Simulation summary

crystal  symmetry  case  functional  result
InGaSiF₆  P3m1, no. 156  -  r2SCAN  average second-order on-site IFC of In atoms 23 N/m; average second-order on-site IFC of Ga atoms 31 N/m; average second-order on-site IFC of Si atoms 587 N/m; average second-order on-site IFC of F atoms 159 N/m
BiMg₂InO₆  R3, no. 146  -  r2SCAN  u_rms of O along c at 298 K 0.078 Å; u_rms,⊥c(O, 298 K) 0.072 Å
β-HfNI  -  -  HSE06 with spin–orbit coupling  σa/τ (undoped, 900 K) 0.0041 ×10¹⁸ per Ω m s; undoped electrical conductivity over relaxation time along the c axis at 900 K 0.00031 ×10¹⁸ per Ω m s
Ag3(SeO4)F  P-43m  -  r2SCAN  frequency of the strongest Raman-active phonon 791 cm-1; Raman peak area percent (strongest line) 65; Raman scattering efficiency of the most intense mode 2500 ×10⁻⁹ per cm per sr; Raman efficiency summed over all modes 3900 ×10⁻⁹ per cm per sr; average electronic permittivity εel 3.99
BaSn₃O₄  P6̄2c, no. 190  -  r2SCAN  first-neighbor distance r(Sn–O) 2.07 Å; first-neighbor distance r(Ba–O) 2.84 Å
DyCuOSe  P4/nmm  holes  r2SCAN with spin–orbit coupling  Seebeck coefficient α for a doping density of 1e+18/cm³ at room temperature 525 uV/K; Seebeck coefficient α for a doping density of 1e+19/cm³ at room temperature 334 uV/K; Seebeck coefficient α for a doping density of 1e+20/cm³ at room temperature 177 uV/K; Seebeck coefficient α for a doping density of 1e+21/cm³ at room temperature 67 uV/K
ZrSn2  Fddd  -  r2SCAN  transition temperature Tc calculated with μ* set to 0.10 0.00 K; transition temperature Tc calculated with μ* set to 0.16 0.00 K
Sr₂MnGe₂O₇ melilite  -  -  r2SCAN+U and HSE06  high-frequency relative permittivity 2.93; ionic contribution to the dielectric constant 6.90; index of refraction 1.71; birefringence 0.005; normal-incidence reflectance below the band gap 0.069; electronic polarizability 17.1 Å³ per formula unit